DFT results

With r²SCAN+rVV10, we obtain for C19H13ClF2N2O2 (P-1, #2) a mean atoms-in-molecules (AIM) basin volume for C of 9.8 Å^3, a mean atoms-in-molecules (AIM) basin volume for H of 5.9 Å^3, a mean atoms-in-molecules (AIM) basin volume for O of 14.8 Å^3, a mean atoms-in-molecules (AIM) basin volume for N of 15.3 Å^3, a mean atoms-in-molecules (AIM) basin volume for Cl of 29.4 Å^3 and a mean atoms-in-molecules (AIM) basin volume for F of 15.6 Å^3. Calculations on LaAcH6 (R-3m, #166) with r2SCAN yield a 5f orbital population per Ac atom (occupied states) of 0.5, a barycentre of the filled part of the Ac 5f band referenced to the valence band edge E_v of -3.76 eV, a 1s orbital population per H atom (occupied states) of 1.1 and a barycentre of the filled part of the H 1s band referenced to the valence band edge E_v of -4.47 eV.